{"formula": "wurtzite CoO(0001) with 5.7 bridging OH per nm² (a model of cobalt's native oxide)", "case": "reaction O-H* + Ru(cymene)(chd) → O-Ru(chd)(cymene·H)* (Ru(cymene)(chd) = (1,3-cyclohexadiene)(p-cymene)ruthenium), 1.40 nm² cell", "xc": "r2SCAN+rVV10", "remark": "not checked against measurements", "reaction energy (from the separated reactants to the adsorbed products) [eV]": -0.40}
{"formula": "bare W(110) slab", "case": "(diisopropylamino)silane adsorbed on a full inhibitor layer of aniline (bound by aniline → C6H6N* + ½ H2; 2.7 per nm²), less one molecule per cell,, 10 Pa gas pressure, 1.48 nm² cell", "xc": "transition-state theory on rev-vdW-DF2//r2SCAN+rVV10", "remark": "not checked against measurements; with estimated vibrations", "log10 of the equilibrium fractional coverage by the intact molecule, ignoring reactions (250 °C)": 0.0}
{"formula": "monoclinic HfO2(001) after amination to coverages of 3.8 nm⁻² bridging NH2 and 3.8 nm⁻² bridging OH", "case": "reaction MoF6 → MoF5* + F*, 1.06 nm² surface unit cell", "xc": "HSE06-D3(BJ)//r2SCAN+rVV10", "remark": "r2SCAN+rVV10 missed its lab check on barriers; includes a surface proton's move; other bonds change too; the slab has a lower form", "activation barrier (from the adsorbed state) [eV]": 0.26}
{"formula": "bare Cu(111)", "case": "HfCl4 adsorbed on a full inhibitor layer of phenylphosphonic acid (bound by PhPO3H2 → PC6H6O3* + ½ H2; 4.7 per nm²), 1.48 nm² cell, gas at 10 Pa", "xc": "transition-state theory on rev-vdW-DF2//r2SCAN+rVV10", "remark": "not checked against measurements; with estimated vibrations", "log10 of the equilibrium fractional coverage by the intact molecule, ignoring reactions (250 °C)": -10.4}
{"formula": "amorphous SiO2 with 4.1 OH/nm²", "case": "reaction O-H* + HfCl4 → O-HfCl3* + HCl at a full inhibitor layer of (tert-butyl)(dimethylamino)dimethylsilane (bound by SiMe2(tBu)(NMe2) + H* → SiC6H15* + C2H7N; 2.1 per nm²), 10 Pa gas pressure, 1.45 nm² cell", "xc": "transition-state theory on rev-vdW-DF2//r2SCAN+rVV10", "remark": "not checked against measurements; one patch of a glass that a learned potential made; the slab has a lower form; with estimated vibrations", "log10 of the net rate per site in s⁻¹, ignoring competing reactions (150 °C)": -3.1, "log10 of the net rate per site in s⁻¹, ignoring competing reactions (250 °C)": -2.6, "log10 of the net rate per site in s⁻¹, ignoring competing reactions (350 °C)": -2.3}
{"formula": "bare Ru(0001) slab", "case": "HfCl4 adsorbed on a full inhibitor layer of butyltrihydroxysilane (bound by Si(nBu)(OH)3 → SiC4H11O3* + ½ H2; 5.1 per nm²), less one molecule per cell,, 1.57 nm² surface unit cell", "xc": "rev-vdW-DF2//r2SCAN+rVV10", "remark": "not checked against measurements; it binds more strongly between the inhibitors; the reference layer relaxed to a lower form", "molecular adsorption energy (negative if bound) [eV]": -0.35}
{"formula": "(110)-oriented silicon terminated with one hydrogen per topmost surface atom", "case": "reaction Si-H* + Si3H8 → Si-SiH3* + SiH3(SiH3), 1.25 nm² surface unit cell", "xc": "HSE06-D3(BJ)//r2SCAN+rVV10", "remark": "r2SCAN+rVV10 missed its lab check on barriers", "activation barrier (from the adsorbed state) [eV]": 2.37, "transition-state energy (relative to the separated reactants) [eV]": 1.87}
{"formula": "OH-terminated a-MoO3 (4.1 OH/nm²) as a model for molybdenum native oxide", "case": "reaction Ru(tmm)(CO)3 → Ru(tmm)(CO)2* + CO (Ru(tmm)(CO)3 = tricarbonyl(trimethylenemethane)ruthenium) at a full inhibitor layer of acetic acid (bound by AcOH + OH* → C2H3O2* + H2O; 4.1 per nm²), less one molecule per cell,, 1.46 nm² surface unit cell", "xc": "r2SCAN+rVV10", "remark": "not checked against measurements; a structure isn't fully relaxed; from a constrained structure, not a true saddle; one patch of a glass that a learned potential made; the reference layer relaxed to a lower form", "shift of the transition-state energy by the inhibitor (inhibited less uninhibited surface, each at its best site) [eV]": 0.42}
{"formula": "bare TiN(100)", "case": "reaction Ru(EtCp)2 → C14H17Ru* + H* (by C-H scission, on the surface's metal atoms; Ru(EtCp)2 = bis(ethylcyclopentadienyl)ruthenium) at a full inhibitor layer of (dimethylamino)dimethyl(octyl)silane (bound by SiMe2(nOct)(NMe2) → SiC12H28N* + ½ H2; 1.1 per nm²), less one molecule per cell,, 1.78 nm² cell, gas at 10 Pa", "xc": "transition-state theory on rev-vdW-DF2//r2SCAN+rVV10", "remark": "not checked against measurements; assumes that the H is carried off; its electronic state is in doubt; with estimated vibrations", "log10 of the net rate per site in s⁻¹, ignoring competing reactions (150 °C)": -5.6, "log10 of the net rate per site in s⁻¹, ignoring competing reactions (250 °C)": -4.8, "log10 of the net rate per site in s⁻¹, ignoring competing reactions (350 °C)": -4.1}
{"formula": "amorphous Si3N4 with 4.3 NH2 and 4.3 NH per nm², carrying the product of N-H* + Ru(EtCp)(NC4H4) → N-Ru(EtCp)* + pyrrole", "case": "H2 adsorbed, 1.16 nm² surface unit cell", "xc": "r2SCAN+rVV10", "remark": "not checked against measurements; one patch of a glass that a learned potential made; the precursor's own reaction is doubtful; the slab has a lower form", "molecular adsorption energy (negative if bound) [eV]": -0.10}
{"formula": "hydroxyl-covered hexagonal La2O3(0001) (OH coverage 10.0 nm⁻²)", "case": "reaction Ru(tmm)(CO)3 → RuC7H6O3* (in which the surface's O-H bond parts; Ru(tmm)(CO)3 = tricarbonyl(trimethylenemethane)ruthenium) at a full inhibitor layer of aniline (bound by aniline + OH* → C6H6N* + H2O; 3.3 per nm²), 10 Pa gas pressure, 1.20 nm² cell", "xc": "transition-state theory on optB88-vdW//r2SCAN+rVV10", "remark": "not checked against measurements; includes a rearrangement of the surface; other bonds change too; the inhibitors move aside, over an unknown barrier; the slab has a lower form; the surface has many forms, and lower ones may exist; with estimated vibrations", "log10 of the reverse rate constant in s⁻¹ (250 °C)": -1.9}
{"formula": "bare Mo(110) slab", "case": "reaction HfCp2Me2 → Hf(C5H5)2Me* + Me* (HfCp2Me2 = bis(cyclopentadienyl)dimethylhafnium), 1.12 nm² surface unit cell", "xc": "r2SCAN+rVV10", "remark": "other bonds change too", "Bader charge of the reacting Mo atom at the transition state [e]": 0.10, "Bader charge of the reacting Hf atom at the transition state [e]": 1.86, "Bader charge of the reacting C atom at the transition state [e]": -0.53}
{"formula": "Cu2O(100) with 5.6 μ-OH/nm² (a copper native-oxide model) bearing the O-MoF5* product of O-H* + MoF6 → O-MoF5* + HF", "case": "H2 adsorbed, 1.43 nm² surface unit cell", "xc": "r2SCAN+rVV10", "remark": "the precursor's own reaction is doubtful", "change in the cell's dipole moment on adsorption (positive if its positive end points outward) [e Å]": -0.03, "zero-point correction to the adsorption energy [eV]": 0.05, "harmonic entropy of adsorption (250 °C, 1 bar) [J/(mol K)]": -68}
{"formula": "clean NiAl (110) facet", "case": "reaction [C4H9S]* + MoCl5 → Cl* + [C4H9S]MoCl4 at a full inhibitor layer of butanethiol (bound by BuSH → C4H9S* + ½ H2; 6.5 per nm²), less one molecule per cell,, 10 Pa gas pressure, 0.92 nm² cell", "xc": "transition-state theory on r2SCAN+rVV10", "remark": "not checked against measurements; a lower path may exist; each molecule is taken to wait as the bound ion; from a constrained structure, not a true saddle; the adsorbed precursor is ionized, so this holds only at about one per cell; the reference layer relaxed to a lower form; the top may be a constrained point on the way into the layer; with estimated vibrations", "log10 of the net rate per site in s⁻¹, ignoring competing reactions (250 °C)": -0.6, "log10 of the net rate per site in s⁻¹, ignoring competing reactions (400 °C)": 0.9, "log10 of the net rate per site in s⁻¹, ignoring competing reactions (550 °C)": 0.6}
{"formula": "bare β-Mo2N(001)", "case": "reaction SiMe3(NMe2) → C5H14NSi* + H* (by C-H scission, on the surface's metal atoms; SiMe3(NMe2) = (dimethylamino)trimethylsilane), 1.44 nm² surface unit cell", "xc": "r2SCAN+rVV10", "remark": "r2SCAN+rVV10's magnetism here may be an artefact; the slab has a lower form", "Bader charge of the reacting Mo atom at the transition state [e]": 0.83, "Bader charge of the reacting C atom at the transition state [e]": -1.04, "Bader charge of the reacting H atom at the transition state [e]": -0.11}
{"formula": "a-WO3 with 4.1 OH/nm² (W native oxide model)", "case": "MoCl5 adsorbed on a full inhibitor layer of acetic acid (bound by AcOH + OH* → C2H3O2* + H2O; 3.4 per nm²), less one molecule per cell,, 1.46 nm² surface unit cell", "xc": "r2SCAN+rVV10", "remark": "one patch of a glass that a learned potential made", "shortest distance from the molecule's Mo to an inhibitor's O [Å]": 2.11, "height of the precursor's Mo above the undisturbed layer's top heavy atom [Å]": 1.1, "net Bader charge of the adsorbed molecule [e]": -0.10}
{"formula": "ZnO(0001) (wurtzite, hydroxylated, bridging OH 5.6/nm²)", "case": "reaction O-H* + Hf(NMe2)4 → O-Hf(NMe2)3* + HNMe2 (Hf(NMe2)4 = tetrakis(dimethylamido)hafnium) at a full inhibitor layer of (dimethylamino)trimethylsilane (bound by SiMe3(NMe2) + H* → SiC3H9* + C2H7N; 2.8 per nm²), 10 Pa gas pressure, 1.44 nm² cell", "xc": "transition-state theory on HSE06-D3(BJ)//r2SCAN+rVV10", "remark": "not checked against measurements; the polar slab has an unscreened field; with estimated vibrations", "log10 of the rate constant of the reaction from the adsorbed state in s⁻¹ (250 °C)": -21.5}
{"formula": "clean amorphous Al2O3", "case": "reaction [C6H5N]H* + Ru(EtCp)2 → [C6H5N]Ru(EtCp)* + EtCpH (Ru(EtCp)2 = bis(ethylcyclopentadienyl)ruthenium) at a full inhibitor layer of aniline (bound by aniline → C6H6N* + H*; 2.7 per nm²), less one molecule per cell,, 1.11 nm² surface unit cell", "xc": "optB88-vdW//r2SCAN+rVV10", "remark": "not checked against measurements; one patch of a glass that a learned potential made", "transition-state energy (relative to the separated reactants) [eV]": 2.07, "reaction energy (from the separated reactants to the adsorbed products) [eV]": 0.74, "reaction energy (from the separated reactants to the separated products) [eV]": 1.62}